We ran r²SCAN+rVV10 on the band of the C-C stretch of CH3 bonded to C (mixed with the N-C stretch of CH2 bonded to C and N; the lower in wavenumber of 2 such; 2 modes per cell) at the reacting site after the step N-H* + Hf(NEtMe)4 → N-Hf(NEtMe)3* + HNEtMe on low-cristobalite SiO₂(101) (NH₂ coverage: 4.9 nm⁻²) (1.6 nm² cell) (remark: such values missed their lab check in r2SCAN+rVV10; one of several forms of this termination; the product may have lower forms) and found that its harmonic wave number of the lowest-energy mode in the band is 879 cm⁻¹ and its ω_harm (highest mode of the band) is 886 cm⁻¹.
When a C atom (in a molecule with no bond to the surface; bonded to H, 2 C and Ru; one of 8 alike) of intact adsorbed Ru(EtCp)2 on amorphous HfO₂ surface at a coverage of 6.7 OH per nm² (coverage 0.84 per nm²) is calculated with r²SCAN+rVV10 (remark: one small patch, and a learned potential made the glass), the bonded C–H distance is 1.08 angstrom, the bond length d(C-C) is 1.43 angstrom, the bonded C–Ru distance is 2.19 angstrom and the z − z(top heavy atom of the adsorbate-free surface) is 1.6 angstrom.